Simulation summary

With ωB97M-V/SMD//B3LYP-D4, we obtain for the second intermediate in the aqueous oxidation of the Si-H bond of Si(SiH3)2(OH)-H (a cluster model of silicon) by peracetic acid with HF (3 further explicit waters, etchant at 1 mol/L, its parts already together, multistep oxidation; at this point: adduct) a Wiberg bond order (WBO) of the silicon–hydrogen bond to the leaving group of 0.93, a charge of the central Si in Knizia's intrinsic atomic orbital scheme of 0.61 e and an IAO charge q(H) of the leaving atom of -0.12 e. With ωB97M-V/SMD//B3LYP-D4, we obtain for the intermediate in the aqueous oxidation of the Si-H bond of Si(OH)-H on an edge of a ten-atom cage cut from silicon and capped with H, as on a (100) face (a cluster model of silicon) by H2O2 with NH3 (3 further explicit waters, etchant at 1 mol/L, its parts already together, multistep oxidation; at this point: adduct) a Wiberg bond order (WBO) of the silicon–hydrogen bond to the leaving group of 0.89, a charge of the central Si in Knizia's intrinsic atomic orbital scheme of 0.78 e and an IAO charge q(H) of the leaving atom of -0.17 e. Calculations on the first transition state in the aqueous cleavage of the Si-H bond of SiH(GeH3)2-H (a cluster model of SiGe) by HF2⁻ with NH4⁺ (3 further explicit waters, etchant at 1 mol/L, its parts already together, associative path; at this point: Si-F forms and 2 H transfers) with ωB97M-V/SMD//B3LYP-D4 yield a Wiberg bond order (WBO) of the silicon–hydrogen bond to the leaving group of 0.93, a charge of the central Si in Knizia's intrinsic atomic orbital scheme of 0.47 e, an IAO charge q(H) of the leaving atom of -0.15 e and a Si-F WBO (bond being formed) of 0.18. Calculations on the first transition state in the aqueous oxidation of the Si-H bond of SiH(OH)2-H by peracetic acid (3 further explicit waters, etchant at 1 mol/L, multistep oxidation; at this point: Si-O forms and 3 H transfers) with ωB97M-V/SMD//B3LYP-D4 yield a Wiberg bond order (WBO) of the silicon–hydrogen bond to the leaving group of 0.84, a charge of the central Si in Knizia's intrinsic atomic orbital scheme of 1.36 e, an IAO charge q(H) of the leaving atom of -0.24 e and a Si-O WBO (bond being formed) of 0.39. Calculations on the transition state in the aqueous oxidation of the Si-H bond of Si-H on the dimer of a nine-atom cage cut from Si(100) and capped with H (a cluster model of silicon) by H2O2 with HF (3 further explicit waters, etchant at 1 mol/L, its parts already together, one-step oxidation; at this point: Si-O forms, H-O forms, Si-H breaks, O-O breaks and 4 H transfers) with ωB97M-V/SMD//B3LYP-D4 yield a Wiberg bond order (WBO) of the silicon–hydrogen bond to the leaving group of 0.72, a charge of the central Si in Knizia's intrinsic atomic orbital scheme of 0.36 e, an IAO charge q(H) of the leaving atom of -0.10 e and a Si-O WBO (bond being formed) of 0.39. With ωB97M-V/SMD//B3LYP-D4, we obtain for the first intermediate in the aqueous cleavage of the Si-H bond of SiH(OH)2-H by OH⁻ (3 further explicit waters, etchant at 1 mol/L, associative path; at this point: adduct) a Wiberg bond order (WBO) of the silicon–hydrogen bond to the leaving group of 0.73, a charge of the central Si in Knizia's intrinsic atomic orbital scheme of 1.37 e and an IAO charge q(H) of the leaving atom of -0.31 e. Calculations on the second transition state in the aqueous cleavage of the Si-H bond of SiH-H on an edge of a ten-atom cage cut from silicon and capped with H, as on a (100) face (a cluster model of silicon) by NH2O⁻ (3 further explicit waters, etchant at 1 mol/L, associative path; at this point: Si-H breaks and H transfer) with ωB97M-V/SMD//B3LYP-D4 yield a Wiberg bond order (WBO) of the silicon–hydrogen bond to the leaving group of 0.16, a charge of the central Si in Knizia's intrinsic atomic orbital scheme of 0.63 e and an IAO charge q(H) of the leaving atom of -0.26 e. With ωB97M-V/SMD//B3LYP-D4, we obtain for the intermediate in the aqueous cleavage of the Si-H bond of SiH(OH)2-H by water (3 further explicit waters, in pure water, associative path; at this point: adduct) a Wiberg bond order (WBO) of the silicon–hydrogen bond to the leaving group of 0.74, a charge of the central Si in Knizia's intrinsic atomic orbital scheme of 1.38 e and an IAO charge q(H) of the leaving atom of -0.31 e. Calculations on the first intermediate in the aqueous cleavage of the Si-H bond of Si(SiH3)F2-H (a cluster model of silicon) by HF2⁻ with NH4⁺ (3 further explicit waters, etchant at 1 mol/L, its parts already together, associative path; at this point: adduct) with ωB97M-V/SMD//B3LYP-D4 yield a Wiberg bond order (WBO) of the silicon–hydrogen bond to the leaving group of 0.87, a charge of the central Si in Knizia's intrinsic atomic orbital scheme of 1.34 e and an IAO charge q(H) of the leaving atom of -0.21 e. Calculations on the second transition state in the aqueous cleavage of the Si-H bond of Si(SiH3)2F-H (a cluster model of silicon) by NH2O⁻ (3 further explicit waters, etchant at 1 mol/L, associative path; at this point: Si-O forms) with ωB97M-V/SMD//B3LYP-D4 yield a Wiberg bond order (WBO) of the silicon–hydrogen bond to the leaving group of 0.78, a charge of the central Si in Knizia's intrinsic atomic orbital scheme of 0.95 e, an IAO charge q(H) of the leaving atom of -0.26 e and a Si-O WBO (bond being formed) of 0.10. Calculations on the first transition state in the aqueous oxidation of the Si-H bond of SiH(SiH3)2-H (a cluster model of silicon) by H2O2 (6 further explicit waters, etchant at 1 mol/L, multistep oxidation; at this point: Si-O forms) with ωB97M-V/SMD//B3LYP-D4 yield a Wiberg bond order (WBO) of the silicon–hydrogen bond to the leaving group of 0.84, a charge of the central Si in Knizia's intrinsic atomic orbital scheme of 0.29 e, an IAO charge q(H) of the leaving atom of -0.23 e and a Si-O WBO (bond being formed) of 0.19. With ωB97M-V/SMD//B3LYP-D4, we obtain for the intermediate in the aqueous oxidation of the Si-H bond of SiH(SiH3)2-H (a cluster model of silicon) by H2O2 (2 further explicit waters, etchant at 1 mol/L, multistep oxidation; at this point: adduct) a Wiberg bond order (WBO) of the silicon–hydrogen bond to the leaving group of 0.77, a charge of the central Si in Knizia's intrinsic atomic orbital scheme of 0.37 e, an IAO charge q(H) of the leaving atom of -0.27 e and a WBI(Si–O, new bond) of 0.29.